Formula; Symmetry; System; Method; Result
GePt₂Rb₂; I4/mmm, No. 139; -; optB86b-vdW; volume 27 Å³/atom
PdSnS; P213; (100) surface; r²SCAN; surface energy 0.7 J/m2